First-principles data

GaAlNAs (P3m1), +1.5% uniaxial strain along [0001], other dimensions held by AM05 → density of states within about 0.2 eV of the Fermi level 0.109 states/eV per atom
MoAl (Cmme) by GGA-PBEsol → density of states within about 0.2 eV of the Fermi level 0.631 states/eV per atom, mean Fermi velocity 4.907 10⁵ m/s
PdZrP2 (P4/nmm) by GGA-PBEsol → density of states within about 0.2 eV of the Fermi level 0.528 states/eV per atom
TaNb2C3 (Immm), -2.25% uniaxial strain along [001] by rev-vdW-DF2 → density of states within about 0.2 eV of the Fermi level 0.335 states/eV per atom, energy relative to the unstrained cell 8.883 meV/atom, uniaxial stress, positive in tension -11.57 GPa
InSn (C2/m) by GGA-PBEsol → density of states within about 0.2 eV of the Fermi level 0.472 states/eV per atom, mean Fermi velocity 13.16 10⁵ m/s
FePt3Si4 (R3), using the FeCo3Si4 cell parameters by GGA-PBE → density of states within about 0.2 eV of the Fermi level 0.319 states/eV per atom
NaTiNBr (R3m), (0001) biaxial strain, ε = -1.5% by AM05 → density of states within about 0.2 eV of the Fermi level 0.434 states/eV per atom, mean Fermi velocity 1.685 10⁵ m/s, spin polarisation near the Fermi level 9.78 %, largest spin moment on one atom 0.724 μB, energy relative to the unstrained cell 4.671 meV/atom, mean in-plane stress, positive in tension -3.065 GPa
CeTe3 (cerium tritelluride), nanosheet, strained +1% along both in-plane axes by GGA-PBE (remark: doubtful) → density of states within about 0.2 eV of the Fermi level 1.600 states/eV per atom, spin polarisation near the Fermi level 81.22 %
Fe2CoNi (Fm-3m) by rVV10 → density of states within about 0.2 eV of the Fermi level 1.502 states/eV per atom, mean Fermi velocity 1.923 10⁵ m/s, spin polarisation near the Fermi level -80.51 %, largest spin moment on one atom 2.650 μB
MoNbN2 (P4/mmm), on the lattice of HfNbN2 by SCAN → density of states within about 0.2 eV of the Fermi level 0.547 states/eV per atom, mean Fermi velocity 5.585 10⁵ m/s, spin polarisation near the Fermi level -7.36 %, largest spin moment on one atom 1.125 μB
Ag2SnSi (Pmn2_1) by GGA-PBEsol → density of states within about 0.2 eV of the Fermi level 0.369 states/eV per atom
GaSb (P4/mmm) by rVV10 → density of states within about 0.2 eV of the Fermi level 0.543 states/eV per atom, mean Fermi velocity 9.588 10⁵ m/s